Computed values

[r2SCAN+rVV10//rev-vdW-DF2] cyclo[C(CH2CH3)CH2CH2CH2CH] adsorbed on Ru(0001) (remark: the same calculation in rev-vdW-DF2 missed its lab check on binding energies): Gibbs adsorption energy within the harmonic approximation at 200 °C and 10 Pa = -0.65 eV, Gibbs adsorption energy within the harmonic approximation at 300 °C and 10 Pa = -0.37 eV, Gibbs adsorption energy within the harmonic approximation at 400 °C and 10 Pa = -0.09 eV
[r2SCAN+rVV10//rev-vdW-DF2] AlHCl₂ adsorbed on NiAl(110) exposing both Al and Ni atoms (remark: the same calculation in rev-vdW-DF2 missed its lab check on binding energies): Gibbs adsorption energy within the harmonic approximation at 200 °C and 10 Pa = -0.98 eV, Gibbs adsorption energy within the harmonic approximation at 300 °C and 10 Pa = -0.72 eV, Gibbs adsorption energy within the harmonic approximation at 400 °C and 10 Pa = -0.47 eV
[r2SCAN+rVV10//rev-vdW-DF2] HCOOH adsorbed on W(110) (remark: the same calculation in rev-vdW-DF2 missed its lab check on binding energies): Gibbs adsorption energy within the harmonic approximation at 200 °C and 10 Pa = -0.77 eV, Gibbs adsorption energy within the harmonic approximation at 300 °C and 10 Pa = -0.49 eV, Gibbs adsorption energy within the harmonic approximation at 400 °C and 10 Pa = -0.22 eV
[rev-vdW-DF2] Al(CH3)2Br adsorbed on Mo(111) (remark: this method missed its lab check on binding energies): Gibbs adsorption energy within the harmonic approximation at 200 °C and 10 Pa = -1.94 eV, Gibbs adsorption energy within the harmonic approximation at 300 °C and 10 Pa = -1.64 eV, Gibbs adsorption energy within the harmonic approximation at 400 °C and 10 Pa = -1.35 eV
[rev-vdW-DF2] SiBr₃N(CH₃)₂ on the Si-terminated C49-TiSi₂(021) surface (a < c < b) (remark: this method missed its lab check on binding energies): Gibbs adsorption energy within the harmonic approximation at 200 °C and 10 Pa = 0.70 eV, Gibbs adsorption energy within the harmonic approximation at 300 °C and 10 Pa = 0.99 eV, Gibbs adsorption energy within the harmonic approximation at 400 °C and 10 Pa = 1.27 eV
[optB88-vdW//rev-vdW-DF2] CH₃CH(CH₃)NCHCH₃ adsorbate on CoSi₂(111), Si-terminated (remark: the same calculation in rev-vdW-DF2 missed its lab check on binding energies): Gibbs adsorption energy within the harmonic approximation at 200 °C and 10 Pa = 0.24 eV, Gibbs adsorption energy within the harmonic approximation at 300 °C and 10 Pa = 0.54 eV, Gibbs adsorption energy within the harmonic approximation at 400 °C and 10 Pa = 0.84 eV
[rev-vdW-DF2] TiI₄ on Si-terminated TiSi(210) (b < c < a setting) (remark: this method missed its lab check on binding energies): Gibbs adsorption energy within the harmonic approximation at 200 °C and 10 Pa = -1.73 eV, Gibbs adsorption energy within the harmonic approximation at 300 °C and 10 Pa = -1.45 eV, Gibbs adsorption energy within the harmonic approximation at 400 °C and 10 Pa = -1.18 eV
[r2SCAN+rVV10//rev-vdW-DF2] Si₃H₈ adsorbate on TaSi₂(10-12), Si-terminated (remark: the same calculation in rev-vdW-DF2 missed its lab check on binding energies; some starts fell apart, so it may be short-lived): Gibbs adsorption energy within the harmonic approximation at 200 °C and 10 Pa = 0.15 eV, Gibbs adsorption energy within the harmonic approximation at 300 °C and 10 Pa = 0.44 eV, Gibbs adsorption energy within the harmonic approximation at 400 °C and 10 Pa = 0.72 eV
[optB88-vdW//rev-vdW-DF2] Co(acac)2 adsorbed on Al/Co-terminated CoAl(110), acac: acetylacetonate (remark: the same calculation in rev-vdW-DF2 missed its lab check on binding energies): Gibbs adsorption energy within the harmonic approximation at 200 °C and 10 Pa = -0.84 eV, Gibbs adsorption energy within the harmonic approximation at 300 °C and 10 Pa = -0.47 eV, Gibbs adsorption energy within the harmonic approximation at 400 °C and 10 Pa = -0.11 eV
[optB88-vdW//rev-vdW-DF2] Ni(PF3)4 adsorbed on Si-terminated NiSi2(111) (remark: the same calculation in rev-vdW-DF2 missed its lab check on binding energies): Gibbs adsorption energy within the harmonic approximation at 200 °C and 10 Pa = 0.69 eV, Gibbs adsorption energy within the harmonic approximation at 300 °C and 10 Pa = 0.97 eV, Gibbs adsorption energy within the harmonic approximation at 400 °C and 10 Pa = 1.24 eV
[optB88-vdW//rev-vdW-DF2] CH₂CHCHCH₂ on the (211) surface of iridium (remark: the same calculation in rev-vdW-DF2 missed its lab check on binding energies): Gibbs adsorption energy within the harmonic approximation at 200 °C and 10 Pa = -1.89 eV, Gibbs adsorption energy within the harmonic approximation at 300 °C and 10 Pa = -1.60 eV, Gibbs adsorption energy within the harmonic approximation at 400 °C and 10 Pa = -1.32 eV
[optB88-vdW//rev-vdW-DF2] H₂O on the (111) surface of copper (remark: the same calculation in rev-vdW-DF2 missed its lab check on binding energies): Gibbs adsorption energy within the harmonic approximation at 200 °C and 10 Pa = 0.68 eV, Gibbs adsorption energy within the harmonic approximation at 300 °C and 10 Pa = 0.87 eV, Gibbs adsorption energy within the harmonic approximation at 400 °C and 10 Pa = 1.06 eV
[rev-vdW-DF2] AlH(CH₃)Br adsorbate on Al₃Ti(110), Al-terminated (remark: this method missed its lab check on binding energies): Gibbs adsorption energy within the harmonic approximation at 200 °C and 10 Pa = -0.50 eV, Gibbs adsorption energy within the harmonic approximation at 300 °C and 10 Pa = -0.23 eV, Gibbs adsorption energy within the harmonic approximation at 400 °C and 10 Pa = 0.03 eV
[rev-vdW-DF2] CH₂CCHC(CH₂)OH adsorbed on Si-terminated PtSi(011) (axes b < a < c) (remark: this method missed its lab check on binding energies): Gibbs adsorption energy within the harmonic approximation at 200 °C and 10 Pa = -1.54 eV, Gibbs adsorption energy within the harmonic approximation at 300 °C and 10 Pa = -1.25 eV, Gibbs adsorption energy within the harmonic approximation at 400 °C and 10 Pa = -0.96 eV
[RPBE//rev-vdW-DF2] CH₃CN–NiSi(010) adsorption system (nickel/silicon surface termination, Miller indices in the b < a < c setting) (remark: the same calculation in rev-vdW-DF2 missed its lab check on binding energies): Gibbs adsorption energy within the harmonic approximation at 200 °C and 10 Pa = 0.27 eV, Gibbs adsorption energy within the harmonic approximation at 300 °C and 10 Pa = 0.52 eV, Gibbs adsorption energy within the harmonic approximation at 400 °C and 10 Pa = 0.77 eV
[optB88-vdW//rev-vdW-DF2] atomic F adsorbed on Al-terminated θ-CuAl2(001) (remark: the same calculation in rev-vdW-DF2 missed its lab check on binding energies): Gibbs adsorption energy within the harmonic approximation at 200 °C and 10 Pa = -4.68 eV, Gibbs adsorption energy within the harmonic approximation at 300 °C and 10 Pa = -4.48 eV, Gibbs adsorption energy within the harmonic approximation at 400 °C and 10 Pa = -4.28 eV
[r2SCAN+rVV10//rev-vdW-DF2] CH₃Cl on the (111) surface of rhodium (remark: the same calculation in rev-vdW-DF2 missed its lab check on binding energies; the slab's lower magnetic state isn't used): Gibbs adsorption energy within the harmonic approximation at 200 °C and 10 Pa = 0.33 eV, Gibbs adsorption energy within the harmonic approximation at 300 °C and 10 Pa = 0.55 eV, Gibbs adsorption energy within the harmonic approximation at 400 °C and 10 Pa = 0.76 eV
[r2SCAN+rVV10//rev-vdW-DF2] SiCl3F adsorbed on Mo/Si-terminated tetragonal MoSi2(110) (remark: the same calculation in rev-vdW-DF2 missed its lab check on binding energies): Gibbs adsorption energy within the harmonic approximation at 200 °C and 10 Pa = -0.39 eV, Gibbs adsorption energy within the harmonic approximation at 300 °C and 10 Pa = -0.14 eV, Gibbs adsorption energy within the harmonic approximation at 400 °C and 10 Pa = 0.11 eV
[rev-vdW-DF2] chd adsorbed on Mo/N-terminated β-Mo2N(001), chd: 1,3-cyclohexadiene (remark: this method missed its lab check on binding energies): Gibbs adsorption energy within the harmonic approximation at 200 °C and 10 Pa = -1.37 eV, Gibbs adsorption energy within the harmonic approximation at 300 °C and 10 Pa = -1.08 eV, Gibbs adsorption energy within the harmonic approximation at 400 °C and 10 Pa = -0.79 eV
[r2SCAN+rVV10//rev-vdW-DF2] C₂H₂* on γ-TiAl(110) with Al termination (remark: the same calculation in rev-vdW-DF2 missed its lab check on binding energies; the slab's lower magnetic state isn't used): Gibbs adsorption energy within the harmonic approximation at 200 °C and 10 Pa = -1.62 eV, Gibbs adsorption energy within the harmonic approximation at 300 °C and 10 Pa = -1.36 eV, Gibbs adsorption energy within the harmonic approximation at 400 °C and 10 Pa = -1.10 eV
[RPBE//rev-vdW-DF2] NH₃* on mixed Ru/Si-terminated RuSi(110) (CsCl structure) (remark: the same calculation in rev-vdW-DF2 missed its lab check on binding energies): Gibbs adsorption energy within the harmonic approximation at 200 °C and 10 Pa = 0.62 eV, Gibbs adsorption energy within the harmonic approximation at 300 °C and 10 Pa = 0.84 eV, Gibbs adsorption energy within the harmonic approximation at 400 °C and 10 Pa = 1.05 eV
[optB88-vdW//rev-vdW-DF2] SiH3N(C(CH3)(NCH3))(CH3) adsorbed on Sc/Si-terminated ScSi(010) (axes c < a < b) (remark: the same calculation in rev-vdW-DF2 missed its lab check on binding energies): Gibbs adsorption energy within the harmonic approximation at 200 °C and 10 Pa = -0.93 eV, Gibbs adsorption energy within the harmonic approximation at 300 °C and 10 Pa = -0.60 eV, Gibbs adsorption energy within the harmonic approximation at 400 °C and 10 Pa = -0.27 eV
[rev-vdW-DF2] Al(Me-amd)(C2H5)2 adsorbed on Al-terminated RuAl(100), Me-amd: N,N'-dimethylacetamidinate (remark: this method missed its lab check on binding energies): Gibbs adsorption energy within the harmonic approximation at 200 °C and 10 Pa = -0.14 eV, Gibbs adsorption energy within the harmonic approximation at 300 °C and 10 Pa = 0.23 eV, Gibbs adsorption energy within the harmonic approximation at 400 °C and 10 Pa = 0.59 eV